## ordered Sc$_{2}$Se$_{0.5}$S$_{2.5}$ (space group Pm, #6)
vdW-DF2 results
formation energy per atom: -2.05 eV/atom

## ZrRh$_{3}$B (zirconium rhodium boride) (space group Pm$\bar{3}$m, #221)
r²SCAN results
formation energy per atom: -0.80 eV/atom

## Rh-Ir compound RhIr$_{3}$ (space group Cmmm, #65)
HSE06 results
formation energy per atom: -0.01 eV/atom

## Ga$_{4}$InAs$_{3}$Sb$_{2}$ (space group R3m, #160)
LDA results
remark: doubtful: it includes the strain energy of another functional's geometry
formation energy per atom: -0.18 eV/atom

## Na$_{3}$SbSe$_{4}$ (space group I$\bar{4}$2m, #121)
r²SCAN+SOC results
formation energy per atom: -0.83 eV/atom

## ZrTiSeTe$_{3}$ (space group P3m1, #156)
PBEsol results
remark: doubtful: it includes the strain energy of another functional's geometry
formation energy per atom: -0.80 eV/atom

## BiNaSeTe (space group R3m, #160)
mBEEF results
formation energy per atom: -0.66 eV/atom

## Ti3GaB4 (space group Pmmm)
PET-OMAD-S (machine-learned potential) results
formation energy per atom: -0.94 eV/atom

## Ga4TeS3H4 (space group P1)
rVV10 results
formation energy per atom: -0.40 eV/atom

## ordered Al$_{0.75}$In$_{0.25}$Te (space group Pm$\bar{3}$m, #221)
r²SCAN results
formation energy per atom: -0.24 eV/atom

## La$_{2}$C (lanthanum carbide) (space group P4/mmm, #123)
r²SCAN results
formation energy per atom: -0.05 eV/atom

## Zn$_{5}$MgGeO$_{8}$ (space group Immm, #71)
MACE-MPA-0 (machine-learned potential) results
formation energy per atom: -1.71 eV/atom

## YSc$_{2}$InN$_{4}$ (yttrium scandium indium nitride) (space group P4mm, #99)
LDA results
remark: doubtful: it includes the strain energy of another functional's geometry
formation energy per atom: -1.62 eV/atom

## Y-Mo-Al compound YMo$_{2}$Al$_{4}$ (space group I4/mmm, #139)
r²SCAN results
formation energy per atom: -0.43 eV/atom

## Hf2SiP3 (space group P-4m2)
r²SCAN results
formation energy per atom: -0.94 eV/atom

## ordered NiGa$_{0.5}$Al$_{0.5}$ (space group P4/mmm, #123)
revTPSS results
formation energy per atom: -0.57 eV/atom

## LaAgSb (lanthanum silver antimonide) (space group P$\bar{6}$m2, #187)
r²SCAN results
formation energy per atom: -0.84 eV/atom

## ordered Sr$_{2}$As$_{0.5}$P$_{0.5}$ (space group Cmcm, #63)
PET-OMAD-S (machine-learned potential) results
formation energy per atom: -0.85 eV/atom

## Al$_{2}$CdSe$_{3}$Te (space group P1, #1)
r²SCAN+D3(BJ)-ATM results
remark: doubtful: it includes the strain energy of another functional's geometry
formation energy per atom: -0.85 eV/atom

## MgSn2HgTe4 (space group P2/m)
r²SCAN results
formation energy per atom: -0.37 eV/atom

## ordered Ta$_{0.25}$Nb$_{1.75}$Mo (space group I4/mmm, #139)
SevenNet-l3i5 (machine-learned potential) results
formation energy per atom: -0.09 eV/atom

## La-Y-Ag compound LaYAg$_{2}$ (space group Fm$\bar{3}$m, #225)
MS-B86bl results
remark: doubtful: it includes the strain energy of another functional's geometry
formation energy per atom: -0.33 eV/atom

## ordered ZnSe$_{0.8}$Te$_{0.2}$ (space group R3m, #160)
r²SCAN results
formation energy per atom: -0.77 eV/atom

## Ca-Zn-Al-Sn compound Ca$_{3}$ZnAl$_{3}$Sn$_{2}$ (space group P$\bar{6}$2m, #189)
TM results
remark: doubtful: it includes the strain energy of another functional's geometry
formation energy per atom: -0.41 eV/atom

## Mg2Sc2Pt3 (space group R-3m)
LDA results
remark: doubtful: it includes the strain energy of another functional's geometry
formation energy per atom: -0.98 eV/atom

## CsRbCaCl$_{4}$ (cesium rubidium calcium chloride) (space group I4mm, #107)
PET-OMat-S (machine-learned potential) results
formation energy per atom: -2.34 eV/atom

## Mo$_{2}$SiC (space group Imm2, #44)
OFR2 results
formation energy per atom: 0.05 eV/atom

## Ga5AlN4Sb2 (space group P3m1)
PET-MAD-S 1.6 (machine-learned potential) results
formation energy per atom: -0.39 eV/atom

## In$_{2}$O$_{3}$ (indium oxide) (space group R3m, #160)
PBEsol results
formation energy per atom: -1.59 eV/atom
observed: In2O3 (Ia-3): formation enthalpy -930.9 kJ/mol (298 K)

## Mo2TeSe3 (space group C2/m)
r²SCAN+D3(BJ) results
formation energy per atom: -0.62 eV/atom

## Cs$_{2}$Ag$_{3}$H$_{5}$ (cesium silver hydride) (space group C2/m, #12)
optB88-vdW results
remark: doubtful: it includes the strain energy of another functional's geometry
formation energy per atom: 0.01 eV/atom

## Hf-Pd-Pt-Au compound Hf$_{2}$Pd$_{3}$PtAu$_{2}$ (space group C222, #21)
PBEsol results
formation energy per atom: -0.81 eV/atom